{"compound": "K3Hf6N8", "space_group": "P-31m, #162", "method": "r²SCAN", "G-modulus [GPa]": 78, "Young modulus [GPa]": 194}
{"compound": "InTe3", "space_group": "Cmcm, #63", "method": "r2SCAN+rVV10", "magnetization M [μB/atom]": 0.00}
{"compound": "BiAl(BO3)2", "space_group": "P-31c, #163", "system": "neutral O vacancy (V_{O})", "method": "r²SCAN", "vacancy-induced change in total magnetic moment [μ_B]": 0.00}
{"compound": "NaLi2Sr8Cu2Si4Cl5", "space_group": "P2/m, #10", "method": "r2SCAN+rVV10", "G-modulus [GPa]": 25, "Young modulus [GPa]": 61}
{"compound": "W2Be3Si", "space_group": "P63/mmc, #194", "method": "r²SCAN", "average volume per atom [Å³/atom]": 10.9}
{"compound": "ordered Ta0.75Nb0.25Re (104)", "space_group": "I4/mmm, #139", "method": "r²SCAN", "γ_surf [J/m^2]": 3.60}
{"compound": "Pt2Bi3", "space_group": "R-3c", "method": "r²SCAN", "G-modulus [GPa]": 21, "Young modulus [GPa]": 58}
{"compound": "Al2Mo3O12", "space_group": "Ia-3d", "method": "r2SCAN+U+rVV10", "crystal density [g/cm^3]": 3.77, "decomposition energy (negative if stable) [meV/atom]": 77}
{"compound": "Pr8V4O15(AsO4)4Se", "space_group": "P1, #1", "method": "HSE", "remark": "4f levels left out", "theoretical band gap [eV]": 3.51}
{"compound": "MgAl2Si10O24", "space_group": "P1, #1", "method": "r²SCAN", "average volume per atom [Å³/atom]": 18.1}
{"compound": "K3Na5Ba4O8", "space_group": "P-3m1, #164", "method": "r2SCAN+rVV10", "crystal density [g/cm^3]": 4.10, "decomposition energy (negative if stable) [meV/atom]": 28, "cohesive energy [eV per atom]": 3.90}
{"compound": "Fe2VO4(AsO4)", "space_group": "Pmmn, #59", "method": "r2SCAN+U", "G-modulus [GPa]": 57, "Young modulus [GPa]": 142}
{"compound": "W2MoZn", "space_group": "P4/nmm", "method": "r²SCAN", "average volume per atom [Å³/atom]": 15.5}
{"compound": "TaAlSi38C40", "space_group": "Pmm2, #25", "system": "C vacancy (V_{C})", "method": "the study of a defect in DD-RSH-CAM (with r2SCAN+rVV10's lattice and size correction)", "DD-RSH-CAM donor transition level below the conduction band minimum [eV]": 0.98, "defect acceptor ionization energy EA − EV from DD-RSH-CAM [eV]": 2.24, "distance of the deepest V_C defect level from a band edge, calculated with DD-RSH-CAM [eV]": 0.98}
{"compound": "Ba3SbBO3", "space_group": "P63/mmc, #194", "method": "r2SCAN+rVV10", "crystal density [g/cm^3]": 5.04, "decomposition energy (negative if stable) [meV/atom]": -47, "cohesive energy [eV per atom]": 5.61}
{"compound": "NaBeN", "space_group": "P63/mmc, #194", "method": "r²SCAN", "G-modulus [GPa]": 87, "Young modulus [GPa]": 204}
{"compound": "RbGdO2", "space_group": "R-3m, #166", "method": "r2SCAN+rVV10", "heat of formation [eV per atom]": -2.93}
{"compound": "Ag4Zn2Br7Cl", "space_group": "P-43m", "method": "HSE", "theoretical min. direct gap [eV]": 2.73}
{"compound": "W2Si3", "space_group": "I4/mmm", "system": "(110) surface", "method": "r²SCAN", "γ_surf [J/m^2]": 1.84}
{"compound": "Sr2CaONH", "space_group": "Pnma, #62", "method": "HSE", "heat of formation [eV per atom]": -1.34}
{"compound": "La3SbP2 (001)", "space_group": "Immm, #71", "method": "r2SCAN+rVV10", "work function φ [eV]": 3.74}
{"compound": "CeNiGe3 (100)", "space_group": "I4mm, #107", "method": "RPBE", "remark": "relaxed again to a volume 11% larger than its try's", "DFT-RPBE CH3 adsorption energy [eV]": 0.83}
{"compound": "Ba2PdHfO6", "space_group": "Fm-3m, #225", "system": "neutral O vacancy (V_{O}), O-rich", "method": "r²SCAN", "formation energy [eV]": 2.67}
{"compound": "Rb3Ti8N12", "space_group": "P2/m, #10", "method": "r²SCAN", "heat of formation [eV per atom]": -1.38}
{"compound": "Sm3IrIn5", "space_group": "P-62m", "method": "r²SCAN", "G-modulus [GPa]": 36, "Young modulus [GPa]": 89}
{"compound": "HfTi2O6", "space_group": "P-1", "method": "r2SCAN+rVV10", "crystal density [g/cm^3]": 5.61, "cohesive energy [eV per atom]": 7.23}
{"compound": "Ca2Sc8Pt9", "space_group": "R-3m, #166", "method": "r²SCAN", "average volume per atom [Å³/atom]": 19.1}
{"compound": "Sc3CO2", "space_group": "C2/m, #12", "method": "r²SCAN", "G-modulus [GPa]": 133, "Young modulus [GPa]": 321}
{"compound": "SrLa4O7", "space_group": "C2/m, #12", "method": "HSE", "average volume per atom [Å³/atom]": 17.0}
{"compound": "Cs2ZnSnS4", "space_group": "Fddd, #70", "method": "HSE", "theoretical band gap [eV]": 3.61}
{"compound": "CuGaAl", "space_group": "F-43m, #216", "method": "r²SCAN", "crystal density [g/cm^3]": 5.69, "decomposition energy (negative if stable) [meV/atom]": -9, "cohesive energy [eV per atom]": 3.61, "D(EF) [per eV per atom]": 0.25}
{"compound": "NaGaSe2", "space_group": "I4/mcm", "method": "the study of doping limits (r2SCAN+rVV10, against HSE06's band edges)", "E_CBM − E_pin for n-type doping [eV]": 1.12}